At the r²SCAN level, CoYbC2 [Amm2] shows an elastic stiffness C44 of 131 GPa, an elastic stiffness C55 of 80.0 GPa and an elastic stiffness C66 of 81.7 GPa.